Computed values

Compound  Space group  Functional  Result
tetragonal NiPd4Cu5  P4/mmm  r2SCAN meta-GGA  E_form -0.1 eV per atom
monoclinic C10H16FeN6O2  Cc  r2SCAN + spin-orbit coupling  valence-band spin splitting 0.00 meV; CB spin splitting 0.00 meV
monoclinic Ag5Cu3HP4O16  C2/c  r2SCAN shifted to the HSE06 gap  refractive index at 589 nm nearly normal to the bc plane 1.90; index of refraction for b-polarized light (589 nm) 1.92; refractive index (589 nm, 6° from c) 1.97
MnGaTaO6  P42nm  r2SCAN+U  E_form -2.4 eV per atom
rhombohedral ScAuAl4Ge2  R-3m  r2SCAN meta-GGA  Fermi-level density of states 0.21 per eV per atom
tetragonal Sc3Mg2Ag  P4/mmm  r2SCAN meta-GGA  magnetization 0.023 T; spin polarization P at the Fermi energy -6 %
PdGaAl4  I41/amd  r2SCAN meta-GGA  elastic stiffness C11 143 GPa; elastic stiffness C12 78.4 GPa; elastic stiffness C13 75.4 GPa; elastic stiffness C33 155 GPa; elastic stiffness C44 68.0 GPa; elastic stiffness C66 69.0 GPa
tetragonal Zr2TiNi2  P4/mbm  r2SCAN meta-GGA  Fermi-level DOS projected onto Zr 4d orbitals (per eV per Zr atom) 0.90; Fermi-level DOS projected onto Ti 3d orbitals (per eV per Ti atom) 1.63; Fermi-level DOS projected onto Ni 3d orbitals (per eV per Ni atom) 0.38